Computed values

r2SCAN gives a (10$\bar{1}$7) slab of HfLaN$_2$ (R$\bar{3}$m, no. 166) a surface energy γ of 1.34 J/m^2. r²SCAN+rVV10 gives a (0001) slab of SnY$_4$N$_3$ (P6$_3$/mmc, no. 194) a surface energy γ of 2.04 J/m^2. r2SCAN predicts that a (211) slab of MgLa$_3$O (Pm$\bar{3}$m, no. 221) has a surface energy γ of 0.98 J/m^2. r2SCAN predicts that the (110) surface of CdInF5 (C2/c) has a surface energy γ of 0.36 J/m^2. r2SCAN gives a (001) slab of Co$_2$NbY$_2$ (Immm, no. 71) a surface energy γ of 1.47 J/m^2. r2SCAN gives a (201) slab of CdAg$_2$SiSe$_2$S$_2$ (C2, no. 5) a surface energy γ of 0.39 J/m^2. r2SCAN predicts that a (100) slab of Cu$_2$GeTe$_2$Se (Cc, no. 9) has a surface energy γ of 0.34 J/m^2. r2SCAN predicts that a (100) slab of Zr$_5$Si$_2$Bi$_2$ (Cmce, no. 64) has a surface energy γ of 0.60 J/m^2. r2SCAN gives a (22$\bar{4}$3) slab of C40 NbSi$_2$ a surface energy γ of 2.16 J/m^2. r2SCAN predicts that Cu2PbS4Si(01-11) surface (P3221, trigonal) has a surface energy γ of 0.36 J/m^2. r2SCAN gives a (211) slab of Y$_3$Si$_2$ (P4/mbm, no. 127) a surface energy γ of 1.23 J/m^2. r2SCAN gives a (101) slab of PbZr$_3$C (Pnma, no. 62) a surface energy γ of 1.53 J/m^2. r2SCAN gives a (112) slab of GaIr$_2$Sm$_2$ (Immm, no. 71) a surface energy γ of 1.20 J/m^2. r²SCAN+rVV10 predicts that a (011) slab of Ba$_2$SiS$_4$ (P2$_1$/m, no. 11) has a surface energy γ of 0.45 J/m^2. r2SCAN gives the (112) surface of MnNiSi (Pnma) a surface energy γ of 1.86 J/m^2. r2SCAN gives a (10$\bar{1}$1) slab of NiZr$_5$Ge$_3$ (P6$_3$/mcm, no. 193) (NSP calculation) (remark: perhaps lowered by a distortion) a surface energy γ of 1.72 J/m^2. r2SCAN gives a (100) slab of KSr$_2$Si$_3$O$_9$H (P$\bar{1}$, no. 2) a surface energy γ of 0.60 J/m^2. r2SCAN gives the (310) surface of A15 Nb3Si (Pm-3n) a surface energy γ of 2.28 J/m^2. r²SCAN+rVV10 gives a (010) slab of ScK$_3$Sb$_2$ (Ibam, no. 72) a surface energy γ of 0.24 J/m^2. r2SCAN predicts that the (01-11) surface of RuIr2Si2 (P-3m1) has a surface energy γ of 2.19 J/m^2. r2SCAN predicts that a (010) slab of AlMn$_5$ (Cmmm, no. 65) has a surface energy γ of 1.90 J/m^2. r2SCAN gives a (102) slab of ZnCoSc$_2$ (P4/mmm, no. 123) a surface energy γ of 1.56 J/m^2. r2SCAN predicts that a (100) slab of Mo$_4$N$_3$ (I4/mmm, no. 139) has a surface energy γ of 1.15 J/m^2. r2SCAN predicts that a (102) slab of chalcopyrite Ga$_{0.5}$Al$_{0.5}$As has a surface energy γ of 0.79 J/m^2.